First-principles data

Task: estimate the r2SCAN+U result for Ni₃Cr₂V(PO₄)₆ [R3, no. 146].
Answer: mean Bader charge on nickel atoms 1.51 e, mean Bader charge on chromium atoms 2.01 e, mean Bader charge on vanadium atoms 2.42 e, mean Bader charge on phosphorus atoms 3.89 e and mean Bader charge on oxygen atoms -1.43 e